Relaxed structures from a DFT study of interstitial Ta in GaAs (F-43m)

They can include metastable forms and reference structures, such as a clean host or a free molecule. Learned potentials proposed many of the starting structures, and made any amorphous part.

A periodic cell (As108Ga108Ta, charge +1, net moment 2 μB), relaxed in HSE06:
217
Lattice="0 0 -17.0037 17.0042 0 0 0 -17.0043 0" pbc="T T T"
Ga 8.504 -14.172 -17.002
As 1.417 -15.583 -15.591
As 7.089 -15.589 -15.585
As 12.755 -15.587 -15.587
As 4.256 -12.756 -15.587
As 9.921 -12.757 -15.585
As 15.587 -12.75 -15.587
As 1.424 -9.932 -15.598
As 7.088 -9.924 -15.587
As 12.753 -9.922 -15.591
As 4.264 -7.092 -15.598
As 9.915 -7.085 -15.591
As 15.587 -7.095 -15.602
As 1.427 -4.251 -15.603
As 7.081 -4.251 -15.587
As 12.756 -4.259 -15.595
As 4.254 -1.417 -15.591
As 9.919 -1.419 -15.587
As 15.595 -1.42 -15.595
Ga 2.847 -16.991 -14.183
Ga 14.2 -16.987 -14.188
Ga 0.005 -14.163 -14.174
Ga 5.674 -14.172 -14.17
Ga 11.339 -14.171 -14.167
Ga 2.839 -11.342 -14.171
Ga 8.504 -11.342 -14.17
Ga 14.168 -11.336 -14.17
Ga 5.674 -8.507 -14.171
Ga 11.323 -8.515 -14.183
Ga 16.989 -8.534 -14.2
Ga 2.866 -5.653 -14.2
Ga 8.495 -5.673 -14.174
Ga 14.154 -5.7 -14.188
Ga 11.318 -2.863 -14.188
Ga 0.033 -2.818 -14.188
Ga 5.667 -2.832 -14.17
Ga 8.503 -0.003 -14.167
As 4.254 -15.583 -12.753
As 9.919 -15.587 -12.751
As 15.595 -15.579 -12.75
As 7.092 -12.76 -12.753
As 12.754 -12.753 -12.752
As 1.419 -12.75 -12.753
As 4.269 -9.938 -12.756
As 9.915 -9.922 -12.753
As 1.506 -7.174 -12.82
As 7.082 -7.088 -12.753
As 12.739 -7.094 -12.767
As 9.911 -4.259 -12.75
As 15.635 -4.299 -12.83
As 1.426 -1.403 -12.767
As 7.085 -1.418 -12.752
As 12.708 -1.372 -12.798
As 15.583 -9.916 -12.746
As 4.247 -4.247 -12.746
Ga 0.101 -5.769 -11.511
Ga 0.032 -16.987 -11.352
Ga 11.318 -5.7 -11.352
Ga 14.084 -2.749 -11.422
Ga 11.318 -16.986 -11.307
Ga 2.844 -14.16 -11.336
Ga 8.504 -14.172 -11.333
Ga 14.172 -14.166 -11.335
Ga 0 -11.337 -11.337
Ga 5.68 -11.348 -11.334
Ga 11.337 -11.336 -11.338
Ga 2.876 -8.544 -11.311
Ga 8.492 -8.512 -11.336
Ga 14.16 -8.483 -11.346
Ga 5.669 -5.669 -11.337
Ga 2.815 -2.824 -11.346
Ga 8.498 -2.835 -11.335
Ga 5.667 0 -11.338
Ta 15.541 -4.205 -9.965
As 1.426 -15.572 -9.92
As 7.081 -15.587 -9.919
As 12.756 -15.579 -9.911
As 15.588 -12.751 -9.918
As 4.253 -12.747 -9.916
As 9.919 -12.75 -9.919
As 1.408 -9.917 -9.914
As 7.079 -9.921 -9.916
As 12.76 -9.916 -9.924
As 4.249 -7.076 -9.914
As 9.904 -7.095 -9.92
As 15.582 -7.044 -9.925
As 7.083 -4.252 -9.918
As 12.676 -4.299 -9.871
As 1.375 -4.246 -9.925
As 4.247 -1.424 -9.924
As 9.911 -1.42 -9.911
As 15.635 -1.341 -9.871
Ga 2.866 -16.974 -8.518
Ga 8.495 -17.001 -8.497
Ga 14.154 -16.987 -8.47
Ga 0.002 -14.165 -8.5
Ga 5.673 -14.163 -8.5
Ga 11.332 -14.163 -8.497
Ga 2.833 -11.335 -8.497
Ga 8.495 -11.341 -8.5
Ga 14.169 -11.337 -8.502
Ga 0.005 -8.481 -8.497
Ga 5.667 -8.501 -8.497
Ga 11.306 -8.534 -8.518
Ga 2.813 -5.673 -8.497
Ga 8.496 -5.67 -8.5
Ga 5.669 -2.833 -8.502
Ga 11.318 -2.818 -8.469
Ga 13.995 -5.769 -8.401
Ga 0.102 -2.659 -8.401
As 4.264 -15.577 -7.078
As 9.915 -15.583 -7.085
As 15.587 -15.572 -7.076
As 1.42 -12.754 -7.083
As 7.085 -12.753 -7.081
As 12.753 -12.75 -7.083
As 4.252 -9.921 -7.084
As 9.908 -9.932 -7.078
As 15.592 -9.917 -7.094
As 1.424 -7.092 -7.078
As 7.085 -7.088 -7.083
As 4.249 -4.256 -7.094
As 9.904 -4.251 -7.076
As 15.582 -4.246 -7.127
As 7.082 -1.417 -7.083
As 12.739 -1.403 -7.076
As 12.686 -7.174 -6.996
As 1.506 -1.349 -6.996
Ga 11.323 -16.991 -5.655
Ga 2.838 -14.166 -5.665
Ga 8.501 -14.169 -5.663
Ga 14.17 -14.16 -5.658
Ga 0.005 -11.335 -5.669
Ga 5.669 -11.338 -5.665
Ga 11.335 -11.342 -5.663
Ga 2.843 -8.512 -5.659
Ga 8.498 -8.506 -5.665
Ga 0.005 -5.673 -5.689
Ga 5.667 -5.673 -5.669
Ga 8.492 -2.834 -5.658
Ga 14.16 -2.824 -5.687
Ga 5.674 0.001 -5.663
Ga 16.989 -16.974 -5.636
Ga 14.195 -8.544 -5.627
Ga 11.306 -5.653 -5.637
Ga 2.876 -2.859 -5.626
As 15.592 -7.076 -4.253
As 1.408 -4.256 -4.253
As 12.76 -4.247 -4.255
As 15.583 -1.424 -4.255
As 1.424 -15.577 -4.238
As 7.088 -15.587 -4.247
As 12.753 -15.583 -4.248
As 4.254 -12.753 -4.249
As 9.919 -12.756 -4.247
As 15.59 -12.747 -4.249
As 1.418 -9.921 -4.25
As 7.085 -9.922 -4.249
As 12.75 -9.938 -4.233
As 4.252 -7.086 -4.25
As 9.908 -7.092 -4.238
As 7.079 -4.254 -4.249
As 4.269 -1.414 -4.233
As 9.915 -1.417 -4.248
Ga 0.002 -14.163 -2.829
Ga 5.671 -14.171 -2.831
Ga 11.336 -14.172 -2.828
Ga 2.837 -11.338 -2.833
Ga 8.502 -11.339 -2.831
Ga 14.173 -11.348 -2.822
Ga 0.005 -8.501 -2.835
Ga 5.669 -8.505 -2.833
Ga 11.335 -8.507 -2.828
Ga 2.833 -5.673 -2.835
Ga 8.495 -5.67 -2.829
Ga 14.169 -5.668 -2.834
Ga 0 -2.833 -2.834
Ga 5.68 -2.836 -2.822
Ga 11.337 -2.832 -2.835
Ga 2.839 0.001 -2.828
Ga 8.504 0 -2.828
Ga 14.168 0 -2.835
As 4.256 -15.587 -1.414
As 9.921 -15.589 -1.413
As 15.587 -15.587 -1.421
As 1.421 -12.753 -1.417
As 7.087 -12.755 -1.415
As 12.753 -12.76 -1.411
As 4.254 -9.922 -1.418
As 9.919 -9.924 -1.414
As 15.59 -9.921 -1.423
As 1.42 -7.088 -1.417
As 7.085 -7.089 -1.417
As 12.753 -7.088 -1.421
As 4.253 -4.254 -1.423
As 9.919 -4.251 -1.421
As 15.588 -4.252 -1.42
As 1.419 -1.417 -1.421
As 7.092 -1.417 -1.411
As 12.754 -1.418 -1.417
Ga 0.005 -17.001 -0.008
Ga 2.839 -14.169 -0.001
Ga 14.174 -14.172 0.002
Ga 0.002 -11.341 -0.007
Ga 5.671 -11.339 0
Ga 11.336 -11.342 0.001
Ga 2.838 -8.506 -0.004
Ga 8.501 -8.507 -0.001
Ga 14.17 -8.512 -0.011
Ga 0.002 -5.67 -0.006
Ga 5.673 -5.67 -0.007
Ga 11.332 -5.673 -0.008
Ga 2.844 -2.834 -0.011
Ga 8.504 -2.838 0.002
Ga 14.172 -2.835 -0.005
Ga 5.674 0 0.001
Ga 11.339 -0.003 0

A periodic cell (As108Ga108Ta, net moment 1 μB), relaxed in HSE06:
217
Lattice="0 0 -17.0037 17.0042 0 0 0 -17.0043 0" pbc="T T T"
Ga 2.833 -14.187 -16.987
Ga 14.166 -14.174 -17
Ga 11.33 -11.339 -17
Ga 16.998 -11.343 -16.995
Ga 14.153 -8.505 -16.987
Ga 17.002 -0.006 -16.999
As 1.412 -15.598 -15.577
As 7.084 -15.586 -15.588
As 12.75 -15.59 -15.584
As 4.251 -12.757 -15.593
As 9.914 -12.755 -15.584
As 15.581 -12.759 -15.58
As 1.414 -9.923 -15.592
As 7.085 -9.92 -15.59
As 12.741 -9.924 -15.577
As 4.25 -7.086 -15.593
As 9.921 -7.088 -15.597
As 15.583 -7.085 -15.593
As 1.416 -4.252 -15.588
As 7.085 -4.251 -15.594
As 12.754 -4.252 -15.587
As 4.248 -1.415 -15.596
As 9.918 -1.417 -15.588
As 15.585 -1.421 -15.583
Ga 8.504 -17.002 -14.173
Ga 5.667 -14.17 -14.174
Ga 11.335 -14.171 -14.169
Ga 17.002 -14.175 -14.165
Ga 2.832 -11.346 -14.182
Ga 8.499 -11.335 -14.17
Ga 14.166 -11.339 -14.166
Ga 5.669 -8.501 -14.175
Ga 11.332 -8.501 -14.166
Ga 16.997 -8.505 -14.181
Ga 2.836 -5.668 -14.174
Ga 8.512 -5.667 -14.184
Ga 14.172 -5.669 -14.174
Ga 0.002 -2.838 -14.169
Ga 5.67 -2.827 -14.183
Ga 11.339 -2.833 -14.172
Ga 2.836 -0.004 -14.166
Ga 14.17 -0.002 -14.168
As 4.248 -15.579 -12.755
As 9.918 -15.586 -12.753
As 1.415 -12.754 -12.756
As 7.083 -12.755 -12.755
As 4.246 -9.927 -12.773
As 9.917 -9.92 -12.752
As 15.585 -9.919 -12.757
As 1.412 -7.092 -12.77
As 7.095 -7.079 -12.771
As 12.761 -7.087 -12.757
As 9.925 -4.25 -12.759
As 15.586 -4.254 -12.754
As 4.259 -4.245 -12.767
As 1.418 -1.419 -12.751
As 7.084 -1.411 -12.76
As 12.755 -1.418 -12.753
As 15.585 -15.591 -12.749
As 12.75 -12.756 -12.75
Ga 5.643 -11.351 -11.351
Ga 2.818 -8.524 -11.361
Ga 5.696 -5.647 -11.358
Ga 5.67 -16.992 -11.344
Ga 11.339 -17.002 -11.338
Ga 2.831 -14.165 -11.331
Ga 8.502 -14.169 -11.336
Ga 14.17 -14.172 -11.334
Ga 11.336 -11.336 -11.333
Ga 16.999 -11.34 -11.342
Ga 8.513 -8.484 -11.347
Ga 14.175 -8.505 -11.331
Ga 11.351 -5.666 -11.346
Ga 16.991 -5.694 -11.35
Ga 2.855 -2.825 -11.345
Ga 8.514 -2.821 -11.349
Ga 14.173 -2.835 -11.335
Ga 0.002 -0.001 -11.333
As 7.118 -9.963 -9.952
As 4.251 -7.079 -10.03
As 1.375 -4.22 -9.951
As 1.416 -15.586 -9.919
As 7.085 -15.58 -9.919
As 12.754 -15.587 -9.919
As 9.921 -12.756 -9.918
As 15.586 -12.754 -9.921
As 4.238 -12.743 -9.904
As 1.412 -9.923 -9.93
As 12.754 -9.921 -9.919
As 9.935 -7.077 -9.929
As 15.597 -7.098 -9.904
As 12.76 -4.251 -9.919
As 7.098 -4.236 -9.935
As 4.259 -1.403 -9.925
As 9.925 -1.411 -9.92
As 15.586 -1.416 -9.916
Ga 5.783 -8.492 -8.62
Ga 2.836 -5.562 -8.608
Ga 2.836 -17.001 -8.503
Ga 8.513 -16.99 -8.504
Ga 14.172 -17.001 -8.501
Ga -0.001 -14.169 -8.502
Ga 5.667 -14.163 -8.502
Ga 11.341 -14.17 -8.501
Ga 8.518 -11.351 -8.478
Ga 2.825 -11.304 -8.49
Ga 14.171 -11.338 -8.501
Ga 0.031 -8.511 -8.488
Ga 11.341 -8.5 -8.504
Ga 14.178 -5.669 -8.501
Ga 8.527 -5.638 -8.531
Ga 5.697 -2.812 -8.524
Ga 11.351 -2.824 -8.504
Ga 16.991 -2.82 -8.476
As 4.25 -15.582 -7.085
As 9.921 -15.578 -7.083
As 15.583 -15.582 -7.086
As 1.416 -12.753 -7.088
As 12.757 -12.757 -7.085
As 7.069 -12.742 -7.075
As 9.936 -9.924 -7.08
As 15.586 -9.92 -7.087
Ta 4.267 -7.067 -7.104
As 7.195 -7.073 -7.096
As 12.758 -7.085 -7.085
As 15.597 -4.266 -7.073
As 9.935 -4.241 -7.093
As 4.252 -4.139 -7.092
As 1.412 -1.4 -7.078
As 7.096 -1.399 -7.091
As 12.761 -1.414 -7.083
As 4.189 -9.875 -7.035
As 1.449 -7.139 -7.032
Ga 5.669 -16.999 -5.669
Ga 16.997 -16.994 -5.665
Ga 2.83 -14.167 -5.665
Ga 8.497 -14.164 -5.666
Ga 14.153 -14.188 -5.666
Ga 16.957 -11.383 -5.678
Ga 5.652 -11.3 -5.668
Ga 11.346 -11.343 -5.666
Ga 8.524 -8.518 -5.652
Ga 14.173 -8.505 -5.665
Ga 0.031 -5.683 -5.66
Ga 11.341 -5.667 -5.67
Ga 5.783 -5.549 -5.679
Ga 8.513 -2.823 -5.686
Ga 14.175 -2.839 -5.666
Ga 11.332 -0.004 -5.669
Ga 2.818 -2.809 -5.646
Ga 2.665 -8.664 -5.508
As 7.085 -15.585 -4.25
As 4.253 -12.751 -4.254
As 9.92 -12.753 -4.251
As 7.092 -9.92 -4.251
As 4.191 -7.135 -4.297
As 15.586 -7.083 -4.251
As 15.585 -1.414 -4.251
As 1.413 -15.583 -4.248
As 12.741 -15.598 -4.246
As 15.559 -12.781 -4.241
As 12.756 -9.922 -4.248
As 9.936 -7.09 -4.247
As 12.754 -4.251 -4.25
As 1.412 -4.241 -4.248
As 7.118 -4.218 -4.207
As 4.246 -1.398 -4.244
As 9.918 -1.418 -4.25
As 1.3 -10.035 -4.135
Ga 5.652 -8.503 -2.871
Ga 2.826 -5.681 -2.868
Ga 2.832 -16.993 -2.825
Ga 5.668 -14.168 -2.835
Ga 11.33 -14.174 -2.832
Ga 16.998 -14.18 -2.827
Ga 2.846 -11.382 -2.789
Ga 8.505 -11.338 -2.833
Ga 14.16 -11.343 -2.827
Ga 11.346 -8.505 -2.827
Ga 16.957 -8.493 -2.787
Ga 8.518 -5.693 -2.819
Ga 14.171 -5.669 -2.833
Ga 5.643 -2.819 -2.819
Ga 11.336 -2.837 -2.834
Ga 16.999 -2.829 -2.831
Ga 8.499 0 -2.835
Ga 14.166 -0.005 -2.831
As 4.251 -15.581 -1.414
As 9.914 -15.59 -1.415
As 15.581 -15.595 -1.411
As 1.407 -12.779 -1.391
As 7.085 -12.752 -1.419
As 12.745 -12.759 -1.412
As 4.253 -9.916 -1.42
As 9.92 -9.919 -1.418
As 15.559 -9.93 -1.39
As 1.416 -7.082 -1.418
As 7.069 -7.096 -1.429
As 12.757 -7.085 -1.414
As 4.238 -4.266 -1.428
As 9.921 -4.253 -1.415
As 15.586 -4.25 -1.417
As 1.415 -1.415 -1.416
As 7.083 -1.415 -1.415
As 12.75 -1.421 -1.415
Ga 5.667 -17.001 -0.001
Ga 8.499 -14.17 0
Ga 5.667 -11.335 -0.003
Ga 2.831 -8.505 -0.004
Ga 8.497 -8.504 -0.007
Ga 0 -5.669 -0.002
Ga 5.667 -5.669 -0.008
Ga 11.341 -5.67 -0.001
Ga 2.832 -2.839 -0.006
Ga 8.502 -2.835 -0.002
Ga 14.17 -2.836 0.001
Ga 11.335 -0.001 0
